CdHg<sub>3</sub>Sb<sub>4</sub>S<sub>8</sub>Cl<sub>4</sub> [Pm] | DFT-PBE | mean distance from Cd to its 6 nearest neighbours: 2.760 Å | mean distance from Hg to its 6 nearest neighbours: 2.857 Å
CdMgNa<sub>4</sub>Cl<sub>8</sub> [P2/m] | DFT-PBEsol | mean distance from Cd to its 6 nearest neighbours: 2.623 Å | mean distance from Mg to its 6 nearest neighbours: 2.528 Å